{"compound": "CoAg2Cu3", "space_group": "P-3m1", "system": "(10-10) surface, 9.2 Å film", "method": "DFT (LDA)", "net magnetic moment μ [Bohr magnetons per atom]": 0.3}
{"compound": "CaLaCuGa (1 1 0)", "space_group": "F-43m, no. 216", "system": "thickness t = 7.7 Å", "method": "r2SCAN+SOC", "density of states N(E) averaged over approximately E_F ± 0.2 eV [states/eV per atom]": 0.675}